magnesium manganite (MgMn2O4) (Cc) | r2SCAN+U | NN Mn–O separation: 1.89 Å | NN Mg–O separation: 1.97 Å
FeMnSr2O6 (Fm-3m) | r2SCAN+U | total magnetic moment per atom: 0.74 μB/atom
Ni9Ta2La (R-3m) | r²SCAN | V/N: 13.1 A^3/atom
Ca3SiO5 (Cm) | r²SCAN | calculated min. direct gap: 4.49 eV